Calculated properties

ZnCd2SeTe2 [Imm2], (010) facet, 10.9 Å film by LDA → surface energy 0.40 J/m2